DFT results

Cu3Cl2Br [I4/mmm, No. 139] by DFT (PBE) => formation energy per atom -0.2 eV per atom